compound & symmetry & system & lab value & theory & result \\
\hline
Pb3Si5 & R3m & (11-20) surface, 6.4 Å film & - & DFT (PBE) & average distance from each atom to its closest neighbor 2.546 Å; distance between the top and bottom atomic planes of the slab 5.247 Å; shortest nearest-neighbor distance 2.310 Å \\
ordered FeTe1.5Se0.5 & Pm, no. 6 & - & - & PET-OMat-S (machine-learned potential) & bulk modulus B0 107 GPa \\
NiTi3Si4 & Pm, no. 6 & - & - & WC & near-Fermi-level density of states (DOS, window half-width ≈ 0.4 eV) 0.572 states/eV per atom \\
ZnTe & - & (110) face, t_film = 4.4 Å & ZnTe (F-43m): electron affinity = 3.5 eV (300 K) & RPBE+D3(BJ) & E_vac − E_CBM 2.92 eV \\
MgZn3O4 & P3m1 & neutral Zn vacancy (site 2 of 3), 32-atom cell & - & DFT (PBEsol) & mean radial displacement of the defect's first coordination shell (positive outward) 0.187 Å; maximum host-atom displacement Δr_max 0.345 Å \\
low cristobalite (SiO2) & - & (001) face, t_film = 8.9 Å & SiO2 (phase not stated): electron affinity = 0.9 eV & DFT (PBE) & E_vac − E_CBM 4.46 eV \\
ordered Cd0.5Zn0.5O & R3m, no. 160 & neutral missing Zn atom (VZn), 28-atom supercell, referenced to the pure elements & - & PET-OMat-S (machine-learned potential) & ΔEf 5.19 eV \\
Cd3Ca & Pm-3m, no. 221 & (111) face, t_film = 7.9 Å & - & revPBE & E_vac − EF 2.83 eV \\
ordered Al0.5Ga0.5P0.5As0.5 & Cm, no. 8 & - & - & DFT (PBE) & V/N 22.2 Å3/atom \\
hexagonal-diamond Ge & P6_3/mmc, no. 194 & (11-20) face, slab thickness 8.1 Å, H-passivated & - & SCAN & E_vac − E_CBM 3.32 eV \\
Nb2O5 & Pmmn & (010) surface, 19.3 Å film & - & r2SCAN meta-GGA & average distance from each atom to its closest neighbor 1.857 Å; distance between the top and bottom atomic planes of the slab 17.47 Å; shortest nearest-neighbor distance 1.775 Å \\
Al2Cu3Pt5 & C2/m, no. 12 & - & - & DFT (PBEsol) & near-Fermi-level density of states (DOS, window half-width ≈ 0.4 eV) 0.491 states/eV per atom \\
AlBCO & P3m1 & sheet, 2 layers & - & rev-vdW-DF2 & average distance from each atom to its closest neighbor 1.712 Å; thickness between the outermost atoms 8.438 Å; mean spacing of neighbouring layers 5.635 Å \\
Pd6Ge2Si & P-62m, no. 189 & - & - & MACE-MPA-0 (machine-learned potential) & V/N 15.1 Å3/atom \\
Rb2N2O3Se2S & Pm, no. 6 & - & - & DFT-LDA & calculated Eg 1.01 eV \\
ordered W0.5Mo0.5S1.75Se0.25 & P3m1, no. 156 & substitutional Bi on the Se site (BiSe), substitution level 1/4 & - & MACE-MPA-0+D3(BJ) (machine-learned potential) & substitutional energy 1.61 eV \\